Computed values

| Crystal | Case | Functional | Remark | Stable charge with the Fermi level at the VBM of amorphous In3GaZn2O8 [e] |
|---|---|---|---|---|
| an O vacancy with added N near the interface of amorphous Al2O3 on amorphous In3GaZn2O8 | 6.7 Å into the amorphous In3GaZn2O8 from interface 2 | HSE | one site in one model; shallow levels aren't counted; includes a wider rearrangement of the stack; a more oxidized form may be more stable; its depth differs with its charge | 5 |